[B3LYP-D4/C-PCM with 12 explicit outer waters] [MoO(C2H6O7P2)(OH)(H2O)2] in aqueous solution, octahedral, doublet, ligand bound by 2 phosphoryl O, protonated at alcohol O and phosphoryl O ×2; ligand, in any protonation state: 1-hydroxyethane-1,1-diphosphonate: average Mo–O(phosphoryl) bond length = 2.175 Å, mean Mo–O(oxido) bond length = 1.674 Å, mean Mo–O(hydroxo) distance = 1.958 Å, average Mo–OH₂ bond length = 2.074 Å, number of solute–outer water hydrogen bonds with the solute as donor = 4, n_HB accepted from outer-shell waters = 5